pyrrole adsorbed on amorphous SiO2 with 4.1 OH per nm², associative (non-dissociative) adsorption at 0.69 nm⁻² by ωB97M-V//r²SCAN+rVV10 (remark: the same calculation in r2SCAN+rVV10 missed its lab check; one small patch, and a learned potential made the glass; the surface is metastable, as it has a lower form) → E_ads (negative for stable adsorption) -0.76 eV